slab model of the orthorhombic Pca21 Hf0.5Zr0.5O2 (011) surface (free-standing, 8 cation layers), P ∥ c, alternating Hf/Zr planes, 5 H2O(ads)/37 Å² on each face / one-shot HSE06 on r2SCAN+rVV10 orbitals and geometries (remark: the same calculation in r2SCAN+rVV10 missed its lab check; includes the effect of the field from its faces' net charge; the bare film is only metastable) / [E(slab + n H2O) − E(bare slab) − n E(H2O)]/n -0.964 eV